Task: estimate the HSE06+SOC result for valence-band holes in GaBiTeO6 (P312).
Answer: Seebeck coefficient at 900 K (doping 1e+18 per cm³) 650 μV/K, Seebeck coefficient at 900 K (doping 1e+19 per cm³) 452 μV/K, Seebeck coefficient at 900 K (doping 1e+20 per cm³) 263 μV/K and Seebeck coefficient at 900 K (doping 1e+21 per cm³) 124 μV/K

Q: What does r2SCAN+SOC give for conduction electrons in Li4SeO5 (C2/c)?
A: The Seebeck coefficient at 900 K (doping 1e+18 per cm³) is -606 μV/K, the Seebeck coefficient at 900 K (doping 1e+19 per cm³) is -408 μV/K, the Seebeck coefficient at 900 K (doping 1e+20 per cm³) is -218 μV/K and the Seebeck coefficient at 900 K (doping 1e+21 per cm³) is -71 μV/K.